First-principles data

SnZrSr2O6 (I4/m), neutral zirconium vacancy (VZr), 40-atom cell
functional: PBE
mean outward relaxation of the nearest neighbours around the defect: 0.122 angstrom
max. displacement of host atoms: 0.173 angstrom